First-principles data

At the DFT-r2SCAN level, a neutral Br-site vacancy (VBr) in vacancy-ordered double perovskite cesium hexabromoplatinate (36-atom cell) shows a net spin magnetization integrated over the cell of 0.997 μ_B and a largest local magnetic moment (spin contribution) of 0.484 μ_B.
According to DFT-PBEsol, a neutral Mg-site vacancy (VMg) in tetragonal ordered Mg0.5Zn0.5O (I41/amd, No. 141) (32-atom cell) (remark: doubtful: the moment doesn't fit the electron count, so bands are partly filled on this k-mesh) has a net spin magnetization integrated over the cell of 0.999 μ_B and a largest local magnetic moment (spin contribution) of 0.117 μ_B.
According to DFT-PBE, a substitutional Sn impurity at the Ga site (SnGa) (site 2 of 3) in rhombohedral ordered Ga1.5Al0.5S3 (R3, No. 146) (1 in 9) (remark: doubtful) has a net spin magnetization integrated over the cell of 0.262 μ_B and a largest local magnetic moment (spin contribution) of 0.055 μ_B.
According to DFT (LDA), Ga substituting for Zn in CdZnSeTe (R3m) (1 in 7) (remark: doubtful: the moment doesn't fit the electron count, so bands are partly filled on this k-mesh) has a net spin magnetization integrated over the cell of 0.556 μ_B and a largest local magnetic moment (spin contribution) of 0.098 μ_B.
According to DFT (LDA), a neutral S vacancy in a sheet of ZrS2 (under -0.75% of biaxial strain in its plane, 36-atom cell) (remark: doubtful) has a net spin magnetization integrated over the cell of 0.497 μ_B and a largest local magnetic moment (spin contribution) of 0.029 μ_B.
At the DFT-PBE level, a neutral Mg vacancy in Mg3ZnO4 (Pm-3m) (32-atom cell) (remark: doubtful: the moment doesn't fit the electron count, so bands are partly filled on this k-mesh) shows a net spin magnetization integrated over the cell of 1.027 μ_B and a largest local magnetic moment (spin contribution) of 0.067 μ_B.
At the DFT-PBE level, a substitutional W impurity at the Ta site (WTa) (site 1 of 2) in monoclinic LaO8Ta2Y (P2, No. 3) (1 in 4) shows a net spin magnetization integrated over the cell of 1 μ_B.
At the HSEsol level, Ba substituting for K in RbKH2 (R-3m) (1 in 7) (remark: doubtful) shows a net spin magnetization integrated over the cell of 1 μ_B.
At the DFT-PBE level, a neutral monovacancy (VSi) in Si (silicon) (32-atom cell) (remark: doubtful: the moment doesn't fit the electron count, so bands are partly filled on this k-mesh) shows a net spin magnetization integrated over the cell of 0.667 μ_B and a largest local magnetic moment (spin contribution) of 0.043 μ_B.
According to DFT (LDA), a substitutional Cd impurity at the Tl site (CdTl) in tetragonal BrClCsTl (P4mm, No. 99) (1 in 8) (remark: doubtful) has a net spin magnetization integrated over the cell of 0.000 μ_B and a largest local magnetic moment (spin contribution) of 0.000 μ_B.
At the DFT-HSE06 level, Sb substituting for Si in TiSnSi2O8 (Immm) (1 in 6) (remark: doubtful) shows a net spin magnetization integrated over the cell of 0.000 μ_B and a largest local magnetic moment (spin contribution) of 0.004 μ_B.
According to DFT (LDA), a neutral P-site vacancy (VP) in hexagonal gallium phosphide (36-atom cell) (remark: doubtful) has a net spin magnetization integrated over the cell of 0.001 μ_B and a largest local magnetic moment (spin contribution) of 0.000 μ_B.